Crystal; Space group; Method; Remark; Result
TiRuSi; Pnma; r2SCAN with spin–orbit coupling; The undoped crystal's own electrons and holes change the coefficient by 10 μV/K or more up to 10²¹ per cm³ at 300 K, up to 10²¹ at 600 K and up to 10²¹ at 900 K, and the second set's often at heavier doping and lower temperature too. Those values, of which some even have their sign reversed, hang on the overlap, and on giving electrons and holes the same relaxation time. HSE06 gives these bands no gap; "undoped thermopower at 300 K with ∇T along c -19 uV/K; undoped thermopower at 600 K with ∇T along c -17 uV/K; undoped thermopower at 900 K with ∇T along c -16 uV/K"
LaTiAsO2; Cmcm, no. 63; r2SCAN with spin–orbit coupling; The undoped crystal's own electrons and holes change the coefficient by 10 μV/K or more up to 10¹⁹ per cm³ at 300 K, up to 10²⁰ at 600 K and up to 10²⁰ at 900 K, and the second set's often at heavier doping and lower temperature too. Those values, of which some even have their sign reversed, hang on the overlap, and on giving electrons and holes the same relaxation time. r2SCAN can close a real gap. HSE06 gives these bands a gap of 0.04 eV; "undoped thermopower at 300 K with ∇T along c -13 uV/K; undoped thermopower at 600 K with ∇T along c 4 uV/K; undoped thermopower at 900 K with ∇T along c 13 uV/K"
I-Cu2WSe4; -; r2SCAN with spin–orbit coupling; The undoped crystal's own electrons and holes change the coefficient by 10 μV/K or more up to 10¹⁸ per cm³ at 900 K, and the second set's often at heavier doping and lower temperature too. Those values hang on the gap, and on giving electrons and holes the same relaxation time. r2SCAN usually makes a gap too narrow. HSE06 gives these bands a gap of 1.89 eV; Seebeck coefficient at zero doping and T = 900 K 446 uV/K
BaMgSnSb2; Cmc2_1, no. 36; HSE06 with spin–orbit coupling; -; "intrinsic Saa(300 K) -12 uV/K; intrinsic Saa(600 K) -27 uV/K; intrinsic Saa(900 K) -38 uV/K; thermoelectric power of the undoped crystal parallel to the b axis at 300 K 19 uV/K; thermoelectric power of the undoped crystal parallel to the b axis at 600 K 28 uV/K; thermoelectric power of the undoped crystal parallel to the b axis at 900 K 27 uV/K"